Calculated properties

When the W-Mg pair ($\mathrm{W_{Hf}}$–$\mathrm{Mg_{Hf}}$) in monoclinic HfO$_2$ (P2$_1$/c, #14) (charge +1, spin 1/2, about C1 symmetry, nucleus: O with 3 Hf at 2.03 to 2.14 Å, 2.79 Å from the atom with the most spin) is calculated with r²SCAN on HSE06 geometries (remark: this charge is never the stable one; in a test radical the isotropic part was over 25% off the all-electron value), the isotropic ¹⁷O hyperfine coupling a is -9.73 MHz and the axial ¹⁷O hyperfine coupling b (A∥ = a + 2b) is -8.81 MHz.